Computed values

## BaPd2InSb (P4/nmm, #129)
r2SCAN+rVV10 results
In 5p electron count per atom (filled states): 2.2
EF-referenced center of mass of the occupied In 5p partial DOS: -2.22 eV
Sb 5s electron count per atom (filled states): 1.7
EF-referenced center of mass of the occupied Sb 5s partial DOS: -9.41 eV
Sb 5p electron count per atom (filled states): 3.6
EF-referenced center of mass of the occupied Sb 5p partial DOS: -3.16 eV

## NiCu3 (Pmmn)
r²SCAN results
interband contribution to ε2 at 3 eV: 10
interband contribution to ε2 at 5 eV: 5.8

## Ti3MoPt (Cmcm, #63)
r²SCAN results
Ti 3d electron count per atom (filled states): 2.9
EF-referenced center of mass of the occupied Ti 3d partial DOS: -1.56 eV
Mo 4d electron count per atom (filled states): 5.7
EF-referenced center of mass of the occupied Mo 4d partial DOS: -1.63 eV
Pt 5d electron count per atom (filled states): 8.8
EF-referenced center of mass of the occupied Pt 5d partial DOS: -4.51 eV

## Rb3K2NpO6 (C2/m, #12)
r2SCAN + spin-orbit coupling results
energy separation of the spin-split valence bands: 0.00 meV
linear spin-splitting coefficient for holes: 0.00 eV Å
conduction-band spin splitting: 0.00 meV
spin-splitting coefficient αCB: 0.00 eV Å

## Sc2RhIr (P4/mmm, #123)
r²SCAN results
mean Sc Bader volume: 9.7 Å^3
mean Rh Bader volume: 22.0 Å^3
mean Ir Bader volume: 24.8 Å^3

## KLiCeSe3 (P21/m, #11)
r²SCAN results
r²SCAN energy gap without spin-orbit interaction: 1.04 eV

## LaYTe3 (Cmcm, #63)
r2SCAN+rVV10 results
rate of change of the band gap with pressure: -50.5 meV/GPa
computed change in band gap per unit volumetric strain: 2.65 eV
computed dE_g^dir/d ln V: 1.74 eV
incompressibility K: 52.4 GPa

## LiB6C (Amm2, #38)
r²SCAN results
cell volume per atom: 7 Å³/atom